We ran PBEsol ΔSCF on r2SCAN+rVV10 geometries on a surface O atom (bonded to Si, and to Zn of the adsorbate; 0.5 Å below the adsorbate-free surface's top heavy atom; one of 2 alike) beside the adsorbed product of the step O-H* + O-ZnMe* → (O)2Zn* + CH4 (earlier: ZnMe2 binds at O-H and loses Me as CH4) on a-SiO₂ with OH coverage of 4.1 nm⁻² (surface coverage 0.69 nm⁻²) (remark: its lab check passed, but had no case like this; one small patch, and a learned potential made the glass; the surface is metastable, as it has a lower form; the product may have lower forms) and found that its core-level O 1s binding energy (from the vacuum level of the adsorbate-free surface, calibrated to one measured line) is 536.97 eV and its core-level O 1s binding-energy shift (relative to the substrate's own line) is -1.20 eV.
When a Si–Mg defect pair (Si(Ga)–Mg(Ga)) in β-Ga₂O₃ (No. 12) (charge-state-specific ground-state geometry) is calculated with DD-r2SCAN (remark: the supercell may bias an open shell's anisotropy; not checked against measurements), the lowest principal value of the elastic dipole (positive if it expands the crystal) (charge +1, Fermi level at the valence band top) is -2.6 eV, the middle principal value of the elastic dipole (positive if it expands the crystal) (charge +1, Fermi level at the valence band top) is -1.3 eV and the highest principal value of the elastic dipole (positive if it expands the crystal) (charge +1, Fermi level at the valence band top) is 1.9 eV.
We ran DD-r2SCAN on Zr-site Sr in m-ZrO₂ (total magnetic moment 0 μB for q = 0 and 1 μB for q = -1, metastable configuration at q = 0) (remark: a lower electronic state was found; one charge is never the lowest (negative U); from an extrapolated curve; such values missed their lab check) and found that its relaxation energy (charge -1, from the geometry of charge 0) is 4.22 eV and its Huang Rhys factor (charge -1, from the geometry of charge 0) is 110.
We ran ωB97M-V/SMD//B3LYP-D4 on the wet-etch step cleaving the Si-H bond of SiH(GeH₃)₂-H (SiGe cluster model) with HF₂⁻ and NH₄⁺ in water (3 additional explicit water molecules, 1 M preassociated etchant, associative pathway) (remark: this method missed its lab check) and found that its gas-phase electronic part of the Gibbs energy barrier at 25 °C is 44.7 kJ/mol, its continuum solvation part of the Gibbs energy barrier at 25 °C is -8.8 kJ/mol, its zero-point part of the Gibbs energy barrier at 25 °C is -0.9 kJ/mol, its thermal enthalpy part of the Gibbs energy barrier at 25 °C is 2.1 kJ/mol and its entropic (-TΔS) part of the Gibbs energy barrier at 25 °C is 46.4 kJ/mol.
We ran harmonic transition-state theory on rev-vdW-DF2 on the reaction Si3H8* → SiH3SiH2SiH2* + H* on Si-terminated tetragonal WSi2(112) precovered with 8.0 Cl per nm² (1.24 nm² cell) (remark: this method missed its lab check on clean surfaces' barriers; the surface itself rearranges; the layer rearranges into a lower form than its reference; the layer has a lower arrangement that the search missed; counts from the reactant's rearranged layer; the top may be too high, as its layer is in a higher form than the reactant's; may include a further rebuilding of the surface) and found that its log10 of the forward rate constant in s⁻¹ (200 °C) is 3.4, its log10 of the forward rate constant in s⁻¹ (300 °C) is 4.6 and its log10 of the forward rate constant in s⁻¹ (400 °C) is 5.5.
We ran r2SCAN on a Zn atom (bonded to 4 O; 3.44 Å from the defect) at an O vacancy (charge +2; the missing O was bonded to 1 In and 3 Zn; nearest metals Zn at 2.1 Å, Zn at 2.1 Å, In at 2.5 Å, Zn at 2.8 Å and In at 3.3 Å) in amorphous In-Zn oxide (In:Zn = 1:3) (remark: not checked against measurements; a learned potential made the glass; without the cell's charged background, about 0.2 eV higher per unit of positive charge; with the core hole its sign may differ) and found that its initial-state Zn 1s binding-energy shift (relative to its element's mean in the defect-free film) is 0.36 eV and its initial-state Zn 1s binding-energy shift (relative to the same atom without the defect) is 0.28 eV.
We ran r2SCAN on Al-site Pd in rhombohedral perovskite LaAlO₃ (remark: the spin is unsure) and found that its unpaired electrons (charge +1) is 0.0, its unpaired electrons (charge 0) is 1, its unpaired electrons (charge -1) is 2, its unpaired electrons (charge -3) is 0.0, its local moment on the Pd atom (charge 0, in its PAW sphere) is 0.61 μB and its local moment on the Pd atom (charge -1, in its PAW sphere) is 1.34 μB.
We ran r2SCAN+rVV10 on Mg_3 cluster on β-Si₃N₄(101̄0) with 4.5 NH₂ and 4.5 NH groups per nm² (non-reacted adsorption configuration) (remark: this method missed its lab check; the flat form isn't level) and found that its energy of the heaped or upright form less the flat-lying form is 0.20 eV.
We ran r2SCAN molecular dynamics on the recoil ejection of Mo from the surface of surface obtained by adding 1.2 H atoms per nm² to bare Mo(110) (0 K, 0.84 nm² cell, Mo kicked outward along the normal, 10 Mo-Mo and 1 Mo-H bonds to the surface, 1.11 Å below the topmost atom) (remark: this method missed its lab check on differences between elements' cohesive energies; it passes close to another atom) and found that its threshold recoil energy is 7.65 eV and its ratio of the threshold recoil energy to the frozen-atom removal energy is 1.04.
We ran LAK ΔSCF on r2SCAN geometries on an O atom (bonded to 2 Ti at 2.22 to 2.26 Å, 2 Hf at 2.26 Å and 1 La at 2.44 Å; bonded to the added La; 1.6 Å into the orthorhombic Hf0.5Zr0.5O2 from the electrode's outer plane that the polarization points towards) at La on Ti's site (0.3 Å outside the electrode's outer plane that the polarization points towards) in a stack of orthorhombic Hf₀.₅Zr₀.₅O₂ capacitor with TiN(111) electrodes and an excess of 5.6 oxygen atoms per nm² (remark: atoms' shifts narrowly missed their lab check; one small model of the interface; the oxide has a head-to-head domain wall; the oxide's binding energies are probably too high) and found that its core-level O 1s binding energy (from the Fermi level, calibrated to one measured line) is 531.02 eV.
When vacancy-assisted Ag migration in NbN (No. 187) (substituting for Nb, as a complex with a vacant Nb site) is calculated with PBEsol on r2SCAN geometries (remark: not checked against measurements; activation energies built on it missed their lab check), the migration barrier (within the (001) plane) is 2.55 eV, the upper bound on the migration barrier (in all three dimensions) is 3.73 eV and the top of the highest hop in which the guest moves (above the lowest guest-vacancy pair) is 1.49 eV.
We ran r2SCAN+rVV10 on an isolated Co adatom at the B-type step (triangular microfacet) on Mg(0001) (remark: this method missed its lab check on metal adatoms; one such structure, met by chance) and found that its adsorption energy from the free atom, once it has entered or rearranged the surface is -3.689 eV.
When the etch step (*Si)(*SiH)2SiH + Cl2(g) → (*SiH)2SiHCl + *SiCl (Cl2 breaking the Si-Si back bond) on Si(110), with one H on each top Si atom (1.25 nm² cell) is calculated with RPBE//r2SCAN+rVV10 (remark: not checked against measurements), the reaction energy (from the separated reactants to the product) is -1.63 eV.
When decomposition of adsorbed CHNC to adsorbed CH and adsorbed CN on Al/Ru-terminated RuAl(110) is calculated with harmonic transition-state theory on RPBE//rev-vdW-DF2, the log10 of the forward rate constant in s⁻¹ (200 °C) is 8.2, the log10 of the forward rate constant in s⁻¹ (300 °C) is 9.0, the log10 of the forward rate constant in s⁻¹ (400 °C) is 9.6 and the log10 of the backward rate constant in s⁻¹ (300 °C, per site at unit coverages) is 1.4.
When gaseous GaCl2(hfac) (name: dichloro(hexafluoroacetylacetonato)gallium) is calculated with binary-encounter-Bethe (BEB) theory on G0W0 levels//ωB97X-D3(BJ) (remark: not checked against measurements), the total electron-impact ionization cross section at 100 eV is 25.6 Å², the total electron-impact ionization cross section at 200 eV is 22.5 Å², the total electron-impact ionization cross section at 500 eV is 14.5 Å² and the total electron-impact ionization cross section at 1000 eV is 9.19 Å².
We ran HSE06 on a Ti–N defect pair (Ti(Hf)–N(O)) in monoclinic HfO₂ (charge +2, spin 1/2, on the O site with 3 Hf at a mean 2.08 Å, about C1 symmetry, nucleus: Ti with 6 O at 1.92 to 2.26 Å and 1 N at 2.01 Å, part of the defect, 2.01 Å from the atom with the most spin) and found that its net spin on the atom (in its Voronoi cell) is -0.036 electrons, its net s spin on the atom (in its PAW sphere) is -0.001 electrons, its net p spin on the atom (in its PAW sphere) is -0.002 electrons and its net d spin on the atom (in its PAW sphere) is -0.038 electrons.
We ran HSE06 on a regular As-As bond with added H near the interface of Al2O3 on As-terminated In0.5Ga0.5As(001) (1.2 Å into the In0.5Ga0.5As from interface 2, the lower As-terminated (001) face of In0.5Ga0.5As against Al2O3) (remark: one site in one model) and found that its net spin moment (charge state 0) is 1 μB, its length of the H atom's shortest bond, to As (charge state 0) is 1.515 Å, its intrinsic atomic orbital (IAO) charge of the H atom (charge state 0) is -0.01 e and its largest Hirshfeld spin of one atom, on As (charge state 0) is 0.66 μB.
We ran r2SCAN on a Na–Ag defect pair (Na(Zn)–Ag(Zn)) in wurtzite ZnO (No. 186) (charge 0, Cs symmetry, atom: the defect's Na, with 4 O as neighbours) (remark: a nearby empty level may soften the modes too much) and found that its single-atom (Einstein) wavenumber (stiffest axis, with all other atoms held) is 284 cm-1, its single-atom (Einstein) wavenumber (middle axis, with all other atoms held) is 279 cm-1 and its single-atom (Einstein) wavenumber (softest axis, with all other atoms held) is 265 cm-1.
When Al-site Ag in wurtzite AlN (No. 186) (charge +1, spin 3/2, about C3v symmetry, nucleus: N with 3 Al at 1.88 to 1.90 Å and 1 Ag at 2.12 Å, 2.12 Å from the atom with the most spin, mean of 3 alike) is calculated with HSE06, the net p spin on the atom (in its PAW sphere) is 0.353 electrons.
When Zn migration by the vacancy mechanism in W (Pm-3n) (on W's site, paired with a vacancy of W) is calculated with PBEsol on r2SCAN geometries (remark: the same calculation in r2SCAN missed its lab check on differences between solutes), the activation energy of diffusion with equilibrium vacancies is 6.46 eV and the activation energy of diffusion at a fixed vacancy concentration is 2.71 eV.
When an O atom (bonded to 2 Ga and 1 Zn; to 1 Ga and 2 Zn without the defect; 3.90 Å from the defect) at an O vacancy (charge +2; the missing O was bonded to 1 Ga and 2 Zn; nearest metals Zn at 1.9 Å, Ga at 2.2 Å, Zn at 2.6 Å, Ga at 3.2 Å and Ga at 3.9 Å) in amorphous Ga-Zn mixed oxide with a molar Ga-to-Zn ratio of 1:2 is calculated with HSE06 on r2SCAN geometries (remark: such values missed their lab check; a learned potential made the glass; includes a lasting rearrangement of the glass), the quadrupole coupling C_Q of ¹⁷O is 2.78 MHz.
When W at the coincidence interface of Ir(111) with TiN(001) (substituting on the most compressed Ir site, one solute atom per 1.02 nm², matched at 16:11 surface cells, rotated by 4.3°, TiN strained by 3.6% and 0.3%) is calculated with r2SCAN (remark: not checked against measurements; an idealized interface, with no sites tried inside the TiN), the segregation energy from a substitutional site in bulk Ir (negative if bound) is 0.02 eV.
When an H atom (neighbours Ga at 1.62 Å (which has 3 O), Ga at 1.79 Å (4 O); nearest O at 2.49 and 2.69 Å) at an O vacancy holding two H (charge 0; as two H on metals; the missing O was bonded to 3 Ga and 1 Zn; nearest metals Ga at 1.7 Å, Ga at 2.0 Å, Ga at 2.4 Å, Zn at 2.7 Å and Ga at 3.5 Å) in amorphous In-Ga-Zn-O (In:Ga:Zn = 1:4:1) is calculated with r2SCAN (remark: such values missed their lab check, which had only other elements; a learned potential made the glass), the quadrupole coupling C_Q of ²H is 0.087 MHz and the field-gradient asymmetry η is 0.20.
When a W–Sr defect pair (W(Hf)–Sr(Hf)) in ordered Hf₀.₅Zr₀.₅O₂ (No. 7) (polar orthorhombic phase, Hf and Zr in alternate (001) planes, charge -2, spin 1, about C1 symmetry, nucleus: W with 7 O at 2.00 to 2.20 Å, part of the defect and with the most spin) is calculated with DD-PBE0 on HSE06 geometries (remark: transition-metal guests' couplings missed their lab check; much of the isotropic part may be the PAW potential's error; the PAW potential made test molecules' isotropic parts too large; the orbital term is left out, and may be large; the isotropic part lacks core polarization), the isotropic ¹⁸³W hyperfine coupling a is -196 MHz.